Computed values

Task: estimate the PBE0-D3(BJ)//ωB97X-D3(BJ) result for Pt–O bond scission on electron attachment to gas-phase PtO giving Pt⁻ and neutral O (remark: not checked against measurements; includes a large, rough spin-orbit shift).
Answer: thermochemical threshold energy at 0 K 2.02 eV

Task: estimate the B2GP-PLYP-D3(BJ)//ωB97X-D3(BJ) result for the dissociative attachment reaction e⁻ + Hf(SH)2(g) → Hf(SH)⁻(g, rearranged) + SH(g) (remark: not checked against measurements).
Answer: thermochemical threshold energy at 0 K 1.34 eV

Task: estimate the CCSD(T)//ωB97X-D3(BJ) result for the dissociative attachment of a free electron to GeClBr2 (gas phase, products GeBr2⁻ and Cl) (remark: not checked against measurements).
Answer: thermochemical threshold energy at 0 K 0.34 eV

Task: estimate the B2GP-PLYP-D3(BJ)//ωB97X-D3(BJ) result for the gas-phase electron-impact dissociative ionization e + C2HF3 → CF2⁺ + CHF + 2e (parent molecule: trifluoroethylene) (remark: this method's mean absolute error is over its lab check's limit).
Answer: thermochemical threshold energy at 0 K 15.96 eV

Q: What does ωB97M-V//ωB97X-D3(BJ) give for the gas-phase dissociative ionization e⁻ + CoCl(tmeda) → Co(tmeda) + Cl⁺ + 2 e⁻ (tmeda: tetramethylethylenediamine) (remark: not checked against measurements; a ground state's spin is unsure)?
A: The thermochemical threshold energy at 0 K is 18.20 eV.

Q: What does r²SCAN-D4//ωB97X-D3(BJ) give for the gas-phase dissociative electron attachment e⁻ + RuH(CO)4 → Ru(CO)4⁻ + H (remark: not checked against measurements)?
A: The thermochemical threshold energy at 0 K is 0.24 eV.

Q: What does B2GP-PLYP-D3(BJ)//ωB97X-D3(BJ) give for the gas-phase dissociative electron attachment e⁻ + ZrH2F2 → ZrHF2⁻ + H (remark: not checked against measurements)?
A: The thermochemical threshold energy at 0 K is 2.25 eV.

Q: What does B2GP-PLYP-D3(BJ)//ωB97X-D3(BJ) give for the Ge(OH)3 + F⁻ channel of DEA to gaseous GeF(OH)3 (remark: not checked against measurements)?
A: The thermochemical threshold energy at 0 K is 2.12 eV.

Task: estimate the r²SCAN-D4//ωB97X-D3(BJ) result for the gas-phase dissociative ionization e⁻ + TeH(tBu) → Te(tBu)⁺ + H + 2 e⁻ (remark: not checked against measurements).
Answer: thermochemical threshold energy at 0 K 10.56 eV

Task: estimate the r²SCAN-D4//ωB97X-D3(BJ) result for the gas-phase dipolar dissociation e⁻ + MoO2Cl2(AsH3) → MoO2Cl2⁻ + AsH3⁺ + e⁻ (remark: not checked against measurements).
Answer: thermochemical threshold energy at 0 K 7.34 eV

Q: What does PBE0-D3(BJ)//ωB97X-D3(BJ) give for the gas-phase ion-pair formation e⁻ + RhCl(CO)2 → Rh(CO)2⁺ + Cl⁻ + e⁻ (remark: not checked against measurements; a ground state's spin is unsure)?
A: The thermochemical threshold energy at 0 K is 8.01 eV.

Q: What does r²SCAN-D4//ωB97X-D3(BJ) give for the gas-phase dissociative ionization e⁻ + BH2(SiMe3) → BH(SiMe3)⁺ + H + 2 e⁻ (remark: not checked against measurements)?
A: The thermochemical threshold energy at 0 K is 11.12 eV.